LDA on r2SCAN+rVV10 geometries gives a shorted capacitor of polar (Pca21) ZrO2 (001) between Mo(110) electrodes (8 cation planes thick, bcc Mo strained to fit the film, abrupt single-domain model, polarization counted from cubic fluorite, with 1/2 H added for each outermost cation at its top interface, polarized toward the top interface) (remark: not checked against measurements; includes any change in the interface's reconstruction) an energy change from the stoichiometric interface, relative to H₂ at 0 K, uncorrected of -0.87 eV per H added.